Calculated properties

Compound, Space group, Case, Method, Remark, Energy of substitution [eV]
tetragonal intermetallic CoPt2Ni2, "I4mm, No. 107", "substitutional Ag on the Pt site (Ag_Pt) (next to 4 Co, 4 Ni and 4 Pt), 1 in 10", MACE-MPA-0 (machine-learned potential), -, 1.0
cubic yttrium hexaboride, "Pm-3m, No. 221", "substitutional Re on the Y site (Re_Y), 1 in 8", optB88-vdW, doubtful: it includes the strain energy of another functional's geometry, 6.2